Computed values

## NbTeS (P2/m)
HSE06+D3(BJ) results
remark: doubtful: it includes the strain energy of another functional's geometry
energy of mixing from NbTe2 and NbS2 in the P-3m1 structure: -14.10 meV/atom

## Nb4TeS7 (P3m1, no. 156)
LDA results
remark: doubtful: it includes the strain energy of another functional's geometry
energy of mixing from NbTe2 and NbS2 in the P-3m1 structure: 5.230 meV/atom